DFT results

formula; symmetry; system; method; calculated band gap [eV]
(11-20)-oriented Nb4B2SnGe surface; P-6m2; 4.9 Å slab; r2SCAN; 0.00